Simulation summary

crystal & space group & case & experiment & method & remark & result \\
\hline
n = 3 Ruddlesden–Popper Sr₄Ti₃O₁₀ & - & -0.5% biaxial strain in the (001) plane & - & rigid-ion Morse (force field) & - & strain-induced change in total energy 0.448 meV atom⁻¹; average in-plane stress (tensile positive) -1.141 GPa \\
Ga3SbNAs3 & Amm2 & - & - & r2SCAN+SOC & doubtful: it includes the strain energy of another functional's geometry & E_form 0.0 eV atom⁻¹ \\
Mg2Cd3S4Se & R3m & - & - & TASK & - & mh* (harmonic average over directions) 0.565 mₑ \\
Sr2ZnSbAs & Cmc21 & - & - & PET-OMat-S+D3(BJ) (machine-learned potential) & - & compression modulus 37 GPa \\
monoclinic Na₂In₂OSe₃ & No. 5 & on the lattice of Na2Ga2OSe3 & - & hybrid DFT (HSE06) & without LO-TO splitting & top zone-centre optical mode 573 cm-1 \\
CdI2-type tin diselenide & - & +2.25% uniaxial strain along [1-100] & unstrained SnSe2 (CdI2 type, P-3m1): smallest direct gap 1.62 eV (single crystal, 300 K, forbidden direct transitions, optical absorption edge) & HSE12 & - & calculated minimum direct energy gap 1.940 eV \\
Ba2Fe2Rh2As3P & C2 & - & - & DFT (r2SCAN) & - & E_form -0.7 eV atom⁻¹ \\
Ge2Si & P-62m & - & - & mBEEF & - & average DOS within approximately ±0.2 eV of the Fermi level 0.448 states/eV per atom \\
cubic Zr-Ni-Cu-Al compound ZrNiCuAl & No. 216 & - & - & HLE17 & - & average DOS within approximately ±0.2 eV of the Fermi level 0.390 states/eV per atom; ⟨vF⟩ 3.766 10⁵ m/s \\
monoclinic AsH & No. 8 & - & - & HSE06+D3(BJ) & - & calculated Eg 0.5 eV \\
tetragonal Pd-Au-Sn compound PdAuSn₄ & No. 123 & - & - & HISS+SOC & - & calculated Eg 0.0 eV \\
cubic Pd-Au-In compound PdAu₂In & No. 225 & - & - & hybrid DFT (HSE06) & without LO-TO splitting & top zone-centre optical mode 145 cm-1 \\
hexagonal RbIn₂TlSe₄ (rubidium indium thallium selenide) & No. 187 & -2% biaxial strain in the (10-10) plane & - & DFT (r2SCAN) & - & calculated Eg 0.9 eV \\
triclinic Ag₄Zn₂Si₂Se₃S₅ & No. 1 & +4.5% uniaxial strain along [100], other dimensions held & - & r2SCAN0 & - & calculated Eg 3.3 eV \\
rhombohedral Ni-Au compound Ni₄Au & No. 166 & - & - & hybrid DFT (HSE06) & doubtful: the cell isn't fully relaxed & mean atomic volume 13 Å³/atom \\
tetragonal Sr-Zn-Ga-Al compound Sr₂ZnGa₃Al₄ & No. 115 & - & - & vdW-DF-C09 & - & average DOS within approximately ±0.2 eV of the Fermi level 0.192 states/eV per atom \\